crystal  space group  case  theory  total spin moment per cell [Bohr magnetons]  largest on-site spin moment [Bohr magnetons]
ZnSiO$_{3}$  No. 72  cobalt atom occupying a silicon lattice site (Co$_{Si}$), 1-in-8 replacement  r2SCAN  5.001  3.193